## ordered In₀.₂₅Al₀.₇₅As in P4̄3m, #215, vanadium at the indium position, atomically ordered alloy
DD-RSH-CAM results
remark: less sure for a partly filled d or f shell; this method missed its lab check
transition level above valence band (0/-1): 1.37 eV
transition level below conduction band (0/-1): 0.89 eV

## β-Si₃N₄(0001) (Cl: 6.0 nm⁻², NH: 6.0 nm⁻²), etch step (*N)2(*NH)SiCl + H2O(g) → (*N)2SiCl(OH)···*NH2 (H2O adding across the Si-N back bond (to *NH)), lateral cell size: 1.50 nm²
r2SCAN+rVV10 results
remark: not checked against measurements; other bonds change too; the product isn't quite the equation's
reaction energy (from the separated reactants to the product): -0.04 eV

## amorphous In-Zn-O with In:Zn = 1:3, O atom (neighbours Zn at 1.99 Å (which has 3 O), Zn at 2.06 Å (4 O), In at 2.12 Å (5 O), In at 2.19 Å (6 O); 2.0 Å from the defect) at an O vacancy (charge 0; the missing O was bonded to 3 In and 1 Zn; nearest metals In at 1.8 Å, In at 2.0 Å, Zn at 2.5 Å, In at 2.7 Å and In at 3.5 Å)
LAK with a full core hole on r2SCAN geometries results
remark: such values missed their lab check; a learned potential made the glass; it may ionize in a larger cell
shift of the onset of the O K-edge absorption (relative to the same atom without the defect): -0.31 eV
shift of the centroid of the O K-edge absorption (relative to the same atom without the defect): -0.53 eV

## amorphous In-Ga-O with In:Ga = 1:2, In atom (bonded to 6 O; to 5 O without the defect; 2.66 Å from the defect) at interstitial H (charge +1; as a hydroxyl; nearest metals In at 2.5 Å, In at 2.5 Å, In at 2.7 Å, Ga at 2.7 Å and Ga at 2.7 Å)
LAK on r2SCAN geometries results
remark: such values missed their lab check, which had only other elements; a learned potential made the glass
quadrupole coupling C_Q of ¹¹⁵In: 298 MHz

## 2-atom Ti cluster on the Rh(111) surface, putative global minimum, unreacted with the surface
DFT-PBEsol results
remark: the same calculation in r2SCAN+rVV10 missed its lab check; rests on an intact structure that is metastable against reacting with the surface
binding energy per atom against isolated adatoms (positive if bound): -0.15 eV
energy to detach one atom as an isolated adatom: -0.30 eV
energy per atom relative to the bulk metal: -1.12 eV
binding energy per atom against free atoms (positive if bound): 6.94 eV

## Si dangling-bond site backed by three N and substituted with Sb, near the interface of Si₃N₄ on the polar orientations of GaN, Si₃N₄/GaN interface #2 (N-polar, (0001̄)), 1.0 Å on the amorphous Si₃N₄ side
hybrid DFT (HSE06) results
remark: one site in one model; shallow levels aren't counted
stable charge across the gap of GaN: 0.00 e

## Ir (iridium) in Fm3̄m, #225, (111) cleavage through a layer of substitutional Te on Ir sites, tellurium sheet concentration 3.91/nm², equivalent to 1 in every 4 primitive planar cells, neutral supercell, split at an interlayer distance of 2.22 Å
PBEsol on rescaled r2SCAN geometries results
remark: not checked against measurements
relaxed work of separation (both faces together): 3.41 J/m²

## elementary reaction cyclo[CCHCHCHCHCH]_ads → cyclo[CCCHCHCHCH]_ads + H_ads over Si/Ti-terminated C54-type TiSi₂(131) (axis setting a < b < c)
optB88-vdW//rev-vdW-DF2 results
remark: not checked against measurements
reaction energy (each species adsorbed separately): 0.18 eV

## reaction Al(Me-amd)Cl2* → AlCl2* + Me-amd* on Al/Cu-terminated θ-CuAl2(101), Me-amd: N,N'-dimethylacetamidinate
harmonic transition-state theory on r2SCAN+rVV10//rev-vdW-DF2 results
remark: the same calculation in rev-vdW-DF2 missed its lab check on barriers
log10 of the forward rate constant in s⁻¹ (200 °C): 6.8
log10 of the forward rate constant in s⁻¹ (300 °C): 8.0
log10 of the forward rate constant in s⁻¹ (400 °C): 8.9
log10 of the reaction probability per collision from the gas (300 °C): 0.0

## ferroelectric Pca2_1 ZrO₂(111) film sandwiched between Ru(0001) electrodes under short-circuit conditions, 6 cation planes thick, hcp Ru strained to fit the film, abrupt single-domain model, polarization counted from cubic fluorite, with 1/2 O removed and 1/2 F added for each outermost cation at its top interface, at the top electrode
PBEsol on r2SCAN+rVV10 geometries results
remark: the same calculation in r2SCAN+rVV10 missed its lab check; includes any change in the interface's bonding
change in the electron barrier on polarization switching (pointing away from the electrode minus toward it): -0.29 eV

## clean rutile SnO₂(110), ordered monolayer of the phosphonic acid C11H26NO3P (R-PO(OH)2 → RPO3H* + H*, R = 11-aminoundecyl, H* on a surface anion), Γ = 2.33 molecules nm⁻², 1/cell
optB88-vdW on rev-vdW-DF2 geometries results
remark: not checked against measurements; sensitive to the slab's thickness; protons moved, so the layer isn't quite the equation's product
reaction energy per molecule (from the uncoated surface and the gas, negative if favourable): -5.02 eV

## Ru₂Al₃ in I4/mmm, #139, boron trapped by the aluminum vacancy, energetically preferred site on the Al sublattice
RPBE on rescaled r2SCAN geometries results
remark: not checked against measurements
log10 of the vacancies per host atom needed to trap half of the B (100 °C): -36.8
log10 of the vacancies per host atom needed to trap half of the B (400 °C): -20.7
log10 of the vacancies per host atom needed to trap half of the B (800 °C): -13.3

## amorphous In-Ga-O with In:Ga = 1:5, O atom (bonded to 2 In and 1 Ga; 3.66 Å from the defect) at interstitial H (charge -1; as a hydroxyl; nearest metals Ga at 2.3 Å, Ga at 2.6 Å, In at 2.7 Å, Ga at 2.8 Å and Ga at 3.1 Å)
LAK on r2SCAN geometries results
remark: such values missed their lab check; a learned potential made the glass; metals trap two of the electrons, and in HSE06 such forms are almost never as stable as charge +1
quadrupole coupling C_Q of ¹⁷O: 3.88 MHz

## Mg replacing In near the interface of an amorphous HfO₂ layer on amorphous In₃GaZn₂O₈, 6-coordinated site (all O) in amorphous In₃GaZn₂O₈, 1.1 Å away from interface 2
DFT (r2SCAN) results
remark: one site in one model; a metastable level in HSE06; the glass itself may hold the carrier; not converged with the cell's size; the same calculation in HSE06 missed its lab check
transition level above valence band of amorphous In3GaZn2O8 (0/-1): 0.22 eV

## α-cristobalite SiO2(101) with 4.9 single silanols per nm², band of the O-C stretch of CH3 bonded to O (the lower in wavenumber of 2 such; one mode per cell) at the reacting site after the step Hf-O-H* + Ti(OMe)4 → Hf-O-Ti(OMe)3* + MeOH (earlier: HfCl4 binds at O-H and loses Cl as HCl, then H2O replaces the grafted group's Cl with OH, releasing HCl (three times)), 1.6 nm² cell
r2SCAN+rVV10 results
remark: not checked against measurements; the product may have lower forms
infrared intensity (per cell, field normal to the surface): 28 km/mol

## reaction Al(EtCp)(CH3)* → Al(EtCp)* + CH3* on Al/Co-terminated CoAl(110)
harmonic transition-state theory on optB88-vdW//rev-vdW-DF2 results
remark: the same calculation in rev-vdW-DF2 missed its lab check on barriers; an adsorbate's ring lies on the surface, and has nearly left its metal; a much lower path may exist
log10 of the forward rate constant in s⁻¹ (200 °C): -4.1
log10 of the forward rate constant in s⁻¹ (300 °C): -1.4
log10 of the forward rate constant in s⁻¹ (400 °C): 0.5

## HfC (hafnium(IV) carbide) in Fm3̄m, #225, gallium interstitial
RPBE on r2SCAN geometries results
remark: not checked against measurements
solution energy (against bulk Ga): 6.95 eV

## CH₃O adsorbed on the Mo(110) surface precovered with 4.5 × 10^14 N(CH₃)₂/cm², periodic surface cell of 1.12 square nanometres
rev-vdW-DF2 results
remark: the layer rearranges into a higher form than its reference, and a lower one may exist
net Bader charge on the adsorbate: -0.65 e
work function change on adsorption: -0.14 eV
highest harmonic wavenumber of the adsorbate: 2980 cm-1

## interstitial H near the interface of Al2SiO5 on GaN(0001), 1.8 Å into the GaN from interface 1, the Ga face, (0001), of GaN against Al2SiO5, bonded to 1 N at charge +1, bonded to 1 Ga at charge -1
DFT (r2SCAN) results
remark: one site in one model; a metastable level in HSE06; the H stays a proton, with its electrons on the stack's own atoms; its depth differs with its charge; the same calculation in HSE06 missed its lab check
transition level above valence band of GaN (0/-1): 1.52 eV

## P-doped silica glass (PSG, atomic P/Si = 1/8, Si₃₂P₄O₇₄ supercell), reaction Si-O + CH3OH → Si-OCH3 + H-O of one molecule with one Si-O bond, one site selected for low TS energy, d(Si–O) = 1.63 Å, ∠Si–O–P = 155°, attacked Si with 4 O neighbors, leaving O with 1 P and 1 Si
rev-vdW-DF2 on r2SCAN+rVV10 geometries results
remark: barely checked against measurements; the glass is a bond-switching model; probably about 0.2 eV too low, to judge by coupled cluster on molecules
transition-state energy (relative to the free gas and the empty glass): 0.26 eV
activation barrier (from the molecule's lowest state beside the bond): 0.64 eV

## AlN (aluminium nitride), defect pair of a vacant nitrogen site and zirconium at the aluminum position, charge -1, spin 1/2, about Cs symmetry, nucleus: Al with 4 N at 1.87 to 1.90 Å, 5.3 Å from the atom with the most spin, mean of 2 alike
DD-PBE0 on HSE06 geometries results
remark: the isotropic part lacks core polarization
isotropic ²⁷Al hyperfine coupling a: 28.0 MHz
axial ²⁷Al hyperfine coupling b (A∥ = a + 2b): 1.86 MHz

## the reaction Zr(N(CH3)2)3(Cp)* → Zr(CH3NCH2)(N(CH3)2)2(Cp)* + H* on Al-terminated D023-ZrAl3(110)
rev-vdW-DF2 results
remark: this method puts whole depositions too far uphill
reaction energy (each species adsorbed separately): -0.61 eV

## 2H-MoS₂ (space group P63/mmc) with Os replacing 4.17% of the Mo atoms (7.7×10²⁰ cm⁻³), bulk, neutral dopants in a periodic supercell, pristine r2SCAN+rVV10 lattice constants, C2v site symmetry, SOC neglected
r2SCAN on r2SCAN+rVV10 geometries results
remark: not checked against measurements
shift on doping of the lowest level into which the conduction band edge splits: -0.183 eV
spectral weight of the lowest level into which the conduction band edge splits: 16 %
shift on doping of the second-lowest level into which the conduction band edge splits: -0.140 eV
spectral weight of the second-lowest level into which the conduction band edge splits: 10 %
shift on doping of the third-lowest level into which the conduction band edge splits: -0.006 eV
spectral weight of the third-lowest level into which the conduction band edge splits: 57 %

## Si (elemental silicon), defect pair of a carbon interstitial and a substitutional nitrogen impurity, spin magnetic moments of 1 and 0 μB in charge states 0 and -1, respectively
HISS results
remark: such values missed their lab check
relaxation energy (charge 0, from the geometry of charge -1): 0.20 eV
Huang Rhys factor (charge 0, from the geometry of charge -1): 6.5
effective phonon energy (charge 0, along the 0/-1 configuration coordinate): 31 meV
relaxation energy (charge -1, from the geometry of charge 0): 0.18 eV
Huang Rhys factor (charge -1, from the geometry of charge 0): 5.3
effective phonon energy (charge -1, along the 0/-1 configuration coordinate): 34 meV

## diamond (carbon), defect pair of a substitutional magnesium impurity and a substitutional boron impurity, charge +1, spin 1, about C3v symmetry, nucleus: C with 4 C at 1.48 to 1.55 Å, 1.48 Å from the atom with the most spin, mean of 3 alike
hybrid DFT (HSE06) results
principal ¹³C hyperfine value (smallest in size): -5.94 MHz
principal ¹³C hyperfine value (middle in size): -8.45 MHz
principal ¹³C hyperfine value (largest in size): -8.98 MHz
core-polarization part of the isotropic ¹³C hyperfine coupling: 0.30 MHz

## amorphous In-Zn oxide (In:Zn = 5:1), In atom (bonded to 5 O; 1.98 Å from the defect) at an O vacancy holding one H (charge +1; as H on metal; the missing O was bonded to 3 In; nearest metals In at 1.9 Å, In at 2.0 Å, In at 2.1 Å, Zn at 3.5 Å and In at 3.5 Å)
LAK on r2SCAN geometries results
remark: such values missed their lab check, which had only other elements; a learned potential made the glass; the sign means little, as η is near 1
quadrupole coupling C_Q of ¹¹⁵In: -317 MHz

## zinc-blende InP in F-43m, Mg on In's site next to P on In's site, in its lowest form at each charge
DFT (r2SCAN) results
lowest principal value of the elastic dipole (positive if it expands the crystal) (charge +1, Fermi level at the valence band top): -8.1 eV
middle principal value of the elastic dipole (positive if it expands the crystal) (charge +1, Fermi level at the valence band top): -7.7 eV
highest principal value of the elastic dipole (positive if it expands the crystal) (charge +1, Fermi level at the valence band top): -6.9 eV

## m-zirconium oxide, defect pair of a vacant oxygen site and magnesium at the zirconium position, charge +1, spin 1/2, on the O site with 3 Zr at a mean 2.09 Å, about C1 symmetry, nucleus: Zr with 7 O at 2.03 to 2.27 Å, 2.21 Å from the atom with the most spin
hybrid DFT (HSE06) results
remark: this charge is never the stable one; the isotropic part lacks core polarization
axial ⁹¹Zr hyperfine coupling b (A∥ = a + 2b): 0.44 MHz

## reaction Sc(MeCp)3* → Sc(MeCp)2* + (MeCp)* on Al/Sc-terminated Al3Sc(111) precovered with 3.4 C2H5 per nm², periodic surface cell of 2.03 square nanometres
optB88-vdW//rev-vdW-DF2 results
remark: the same calculation in rev-vdW-DF2 missed its lab check on clean surfaces' barriers; the barrier may be too high, as the path starts above the reactants' lowest state; only an estimate, as no saddle converged; the clean surface's value is doubtful
energy of the transition state less that on the clean surface, both relative to the gas: 1.20 eV

## transition state for formation of MoO(SiCl₃)Cl₂ and SiCl₄ from MoOCl₃ and Si₂Cl₆ by homogeneous vapor-phase silylation, doublet reaction channel
ωB97X-D3(BJ) results
net spin population on the first reactant's atoms: 0.97

## first intermediate (INT1) of the Si(OSiH₃)F₂-OSiH₃ + HF₂⁻ reaction in water (Si–O bond cleavage, cluster model of SiO₂), 4 further explicit waters, etchant at 1 mol/L, associative path; at this point: adduct
ωB97M-V/SMD//B3LYP-D4 results
Si-O Wiberg bond order (bond to the leaving group): 0.66
intrinsic atomic orbital charge on the central Si: 1.99 e
intrinsic atomic orbital charge on the leaving O: -1.00 e

## 0.781 at.% O-substituted Si (Fd-3m, impurity density 3.9×10²⁰ cm⁻³), periodic array of neutral dopants, at the undoped r2SCAN lattice, site symmetry mm2
DFT (r2SCAN) results
remark: not checked against measurements
mean nearest-neighbor distance of O: 2.373 Å
shortest nearest-neighbor distance of O: 1.692 Å
longest nearest-neighbor distance of O: 3.055 Å
displacement of O from the lattice site: 1.06 Å
mean nearest-neighbor distance of the replaced atom in the undoped host: 2.357 Å
calculated change in the band gap from the dopants' lattice strain alone: -0.007 eV